Calculated properties

According to LC-ωPBE-D3(BJ)/SMD//B3LYP-D4, Si–Ge bond cleavage in Si(GeH3)(OH)2-GeH3 (a cluster model of SiGe) by HF2⁻ in aqueous solution (plus 4 explicit H2O, etchant conc. 1 M, proceeding associatively) (remark: this method missed its lab check) has a relative Gibbs energy of the post-reaction complex (25 °C, separated reactants as zero) of -75.0 kJ mol⁻¹. According to ωB97M-V/SMD//B3LYP-D4, the aqueous cleavage of the In-N bond of InCl2(H2O)-NHIn(OH)2(H2O) (a cluster model of InN) by HF with H3O⁺ (3 further explicit waters, etchant at 1 mol/L, its parts already together, a path on which the metal first binds the new group) (remark: this method missed its lab check; a structure keeps a stray imaginary mode; includes the metal's uptake of water; the metal may hold too few waters; forms with a further bridge, which can be much lower, were left out) has a relative Gibbs energy of the post-reaction complex (25 °C, separated reactants as zero) of -142.1 kJ mol⁻¹. At the ωB97M-V/SMD//B3LYP-D4 level, the aqueous cleavage of the Si-N bond of Si(OSi(OH)3)(OH)2-NHSiH3 (a cluster model of nitride with silica on it) by HO2⁻ (keeping its O-O bond) (3 further explicit waters, etchant at 1 mol/L, associative path) (remark: this method missed its lab check) shows a relative Gibbs energy of the post-reaction complex (25 °C, separated reactants as zero) of -32.8 kJ mol⁻¹. At the PBE0-D3(BJ)/SMD//B3LYP-D4 level, the Si–Si bond-breaking reaction of OH⁻ with SiH3-SiH3, a cluster model for silicon, in water (1 additional explicit water molecule(s), etchant 1 mol/L, associative pathway) (remark: this method missed its lab check; with so few waters the separated reactants lie too high, so the etchant seems too reactive) shows a relative Gibbs energy of the post-reaction complex (25 °C, separated reactants as zero) of -69.4 kJ mol⁻¹. At the r2SCAN-D4/SMD//B3LYP-D4 level, Si-Ge bond breaking by H2O in the water-solvated Si(GeH3)(OH)F-GeH3 cluster model of SiGe (model with 3 extra explicit waters, reacting associatively in pure water) (remark: this method missed its lab check) shows a relative Gibbs energy of the post-reaction complex (25 °C, separated reactants as zero) of -84.5 kJ mol⁻¹. At the LC-ωPBE-D3(BJ)/SMD//B3LYP-D4 level, the aqueous cleavage of the Si-O bond of Si(OH)2-O in the ring Si(OH)2O(SiH2O)3 (a cluster model of SiO2) by HF with HCl (3 further explicit waters, etchant at 1 mol/L, its parts already together, associative path) (remark: this method missed its lab check) shows a relative Gibbs energy of the post-reaction complex (25 °C, separated reactants as zero) of 12.7 kJ mol⁻¹. According to ωB97M-V/SMD//B3LYP-D4, neutral-water cleavage of the Si-Si bond in SiH3-SiH3, a cluster model for silicon, in the aqueous phase (model with 6 extra explicit waters, reacting associatively in pure water) (remark: this method missed its lab check) has a relative Gibbs energy of the post-reaction complex (25 °C, separated reactants as zero) of -54.7 kJ mol⁻¹. According to ωB97M-V/SMD//B3LYP-D4, In-P bond breaking by H2O in the water-solvated InCl2(H2O)-PH2 cluster model of InP (+3 explicit H2O, pure H2O, hydrolysis) (remark: this method missed its lab check; includes the metal's uptake of water; the metal may hold too few waters) has a relative Gibbs energy of the post-reaction complex (25 °C, separated reactants as zero) of 25.8 kJ mol⁻¹.